underdense amorphous InGaZnO$_4$ of density 4.75 g/cm³, O atom (bonded to 2 Ga and 1 Zn at 1.84 to 2.07 Å), sample 8, generated by quenching, no defect introduced
functional: HSE06 on r²SCAN geometries
remark: such values missed their lab check; a learned potential made the glass
C_Q(¹⁷O): 5.05 MHz

amorphous In-Ga-Zn-O (In:Ga:Zn = 4:1:1), O atom (bonded to 3 In; 2.58 Å from the defect) at interstitial H (charge +1; as a hydroxyl; nearest metals In at 2.6 Å, In at 2.6 Å, In at 2.7 Å, In at 3.2 Å and In at 3.5 Å)
functional: HSE06 on r²SCAN geometries
remark: such values missed their lab check; a learned potential made the glass; the structure isn't a minimum in HSE06
C_Q(¹⁷O): 4.59 MHz

amorphous In-Ga-Zn-O (In:Ga:Zn = 1:3:2), O atom (bonded to 2 In, 1 Ga and 1 Zn; 3.23 Å from the defect) at an O vacancy holding two H (charge +2; as one H on metal and a hydroxyl; the missing O was bonded to 2 In, 1 Ga and 1 Zn; nearest metals Ga at 1.7 Å, In at 2.2 Å, Zn at 2.6 Å, In at 2.7 Å and Ga at 3.7 Å)
functional: r2SCAN
remark: such values missed their lab check; a learned potential made the glass
C_Q(¹⁷O): -2.75 MHz
asymmetry η$_Q$ of the quadrupole coupling tensor: 0.14

amorphous oxide of In and Ga in the atomic ratio 1:1, O atom (bonded to 1 In and 2 Ga; 3.57 Å from the defect) at interstitial H (charge +1; as a hydroxyl; nearest metals In at 2.7 Å, In at 2.7 Å, In at 2.9 Å, Ga at 2.9 Å and In at 3.0 Å)
functional: LAK on r²SCAN geometries
remark: such values missed their lab check; a learned potential made the glass
C_Q(¹⁷O): 5.41 MHz

amorphous oxide of In and Zn in the atomic ratio 1:3, O atom (bonded to 1 In and 3 Zn; 3.27 Å from the defect) at interstitial H (charge +1; as a hydroxyl; nearest metals Zn at 2.5 Å, Zn at 2.5 Å, Zn at 2.5 Å, Zn at 2.6 Å and Zn at 2.7 Å)
functional: r2SCAN
remark: such values missed their lab check; a learned potential made the glass
C_Q(¹⁷O): -2.31 MHz
asymmetry η$_Q$ of the quadrupole coupling tensor: 0.40

amorphous oxide of In and Zn in the atomic ratio 1:1, O atom (bonded to 3 In and 1 Zn; 2.78 Å from the defect) at an O vacancy (charge 0; the missing O was bonded to 4 In; nearest metals In at 1.9 Å, In at 2.1 Å, In at 2.2 Å, In at 2.4 Å and Zn at 3.5 Å)
functional: LAK on r²SCAN geometries
remark: such values missed their lab check; a learned potential made the glass; it may ionize in a larger cell
C_Q(¹⁷O): 2.14 MHz

amorphous oxide of In and Ga in the atomic ratio 2:1, O atom (bonded to 1 In and 2 Ga; 3.52 Å from the defect) at interstitial H (charge +1; as a hydroxyl; nearest metals Ga at 2.5 Å, Ga at 2.6 Å, Ga at 2.6 Å, In at 2.8 Å and In at 2.9 Å)
functional: r2SCAN
remark: such values missed their lab check; a learned potential made the glass; the sign means little, as η is near 1
C_Q(¹⁷O): 4.50 MHz
asymmetry η$_Q$ of the quadrupole coupling tensor: 0.92

amorphous Ga-Zn oxide (Ga:Zn = 1:2), O atom (bonded to 1 Ga and 3 Zn; 3.25 Å from the defect) at an O vacancy (charge 0; the missing O was bonded to 2 Ga and 1 Zn; nearest metals Ga at 1.6 Å, Ga at 1.6 Å, Zn at 2.9 Å, Zn at 3.4 Å and Zn at 3.4 Å)
functional: HSE06 on r²SCAN geometries
remark: such values missed their lab check; a learned potential made the glass; includes a lasting rearrangement of the glass
C_Q(¹⁷O): 3.23 MHz

amorphous oxide of In and Ga in the atomic ratio 3:1, O atom (bonded to 3 In; 2.54 Å from the defect) at an O vacancy holding one H (charge -1; as H on metal; the missing O was bonded to 4 In; nearest metals Ga at 1.6 Å, In at 2.2 Å, In at 2.3 Å, In at 2.6 Å and In at 3.7 Å)
functional: HSE06 on r²SCAN geometries
remark: such values missed their lab check; a learned potential made the glass; it may ionize in a larger cell; metals trap two of the electrons, and in HSE06 such forms are almost never as stable as charge +1
C_Q(¹⁷O): 5.07 MHz

amorphous In-Ga-Zn-O (In:Ga:Zn = 1:1:4), O atom (bonded to 4 Zn; 2.99 Å from the defect) at an O vacancy holding one H (charge -1; as H on metal; the missing O was bonded to 4 Zn; nearest metals Zn at 1.5 Å, Zn at 1.7 Å, In at 2.1 Å, Zn at 2.7 Å and Zn at 3.3 Å)
functional: r2SCAN
remark: such values missed their lab check; a learned potential made the glass; it may ionize in a larger cell; metals trap two of the electrons, and in HSE06 such forms are almost never as stable as charge +1
C_Q(¹⁷O): -2.20 MHz
asymmetry η$_Q$ of the quadrupole coupling tensor: 0.67

amorphous In-Ga-Zn-O (In:Ga:Zn = 2:1:3), O atom (bonded to 1 Ga and 2 Zn; 2.78 Å from the defect) at an O vacancy (charge +2; the missing O was bonded to 2 In, 1 Ga and 1 Zn; nearest metals In at 2.4 Å, In at 2.5 Å, Zn at 2.6 Å, Ga at 2.8 Å and Zn at 2.9 Å)
functional: LAK on r²SCAN geometries
remark: such values missed their lab check; a learned potential made the glass
C_Q(¹⁷O): 4.48 MHz

amorphous In-Ga-Zn-O (In:Ga:Zn = 10:1:1), O atom (bonded to 4 In; 3.32 Å from the defect) at interstitial H (charge -1; as H on metal; nearest metals In at 1.7 Å, In at 2.2 Å, Zn at 2.3 Å, Zn at 3.4 Å and In at 3.5 Å)
functional: LAK on r²SCAN geometries
remark: such values missed their lab check; a learned potential made the glass; usually not the lowest form at this charge; includes a lasting rearrangement of the glass
C_Q(¹⁷O): -1.44 MHz

non-crystalline In$_2$O$_3$, O atom (neighbours In at 2.08 Å (which has 5 O), In at 2.09 Å (6 O), In at 2.21 Å (5 O); 3.62 Å from the defect) at an O vacancy holding one H (charge +1; as H on metal; the missing O was bonded to 3 In; nearest metals In at 2.1 Å, In at 2.3 Å, In at 3.1 Å, In at 3.7 Å and In at 3.9 Å)
functional: r2SCAN
remark: such values missed their lab check; a learned potential made the glass; includes a lasting rearrangement of the glass
C_Q(¹⁷O): 4.62 MHz
asymmetry η$_Q$ of the quadrupole coupling tensor: 0.35

amorphous oxide of In and Ga in the atomic ratio 1:2, O atom (bonded to 2 In and 1 Ga; 3.97 Å from the defect) at interstitial H (charge -1; as H on metal; nearest metals In at 1.8 Å, Ga at 2.1 Å, Ga at 3.1 Å, Ga at 3.4 Å and Ga at 3.7 Å)
functional: r2SCAN
remark: such values missed their lab check; a learned potential made the glass; usually not the lowest form at this charge
C_Q(¹⁷O): 4.28 MHz
asymmetry η$_Q$ of the quadrupole coupling tensor: 0.46

amorphous In-Ga-Zn-O (In:Ga:Zn = 4:2:3), O atom (bonded to 1 In, 1 Ga and 2 Zn; 2.94 Å from the defect) at an O vacancy holding two H (charge +2; as one H on metal and a hydroxyl; the missing O was bonded to 2 In and 2 Ga; nearest metals Ga at 1.8 Å, Ga at 2.2 Å, In at 2.4 Å, In at 2.5 Å and Zn at 3.5 Å)
functional: HSE06 on r²SCAN geometries
remark: such values missed their lab check; a learned potential made the glass
C_Q(¹⁷O): 4.93 MHz

amorphous In-Ga-Zn-O (In:Ga:Zn = 3:1:2), O atom (bonded to 1 Ga and 3 Zn; 3.35 Å from the defect) at an O vacancy holding two H (charge 0; as two H on metals; the missing O was bonded to 2 In and 1 Ga; nearest metals Ga at 1.8 Å, In at 2.1 Å, In at 2.4 Å, Ga at 3.4 Å and Zn at 3.5 Å)
functional: LAK on r²SCAN geometries
remark: such values missed their lab check; a learned potential made the glass
C_Q(¹⁷O): 0.70 MHz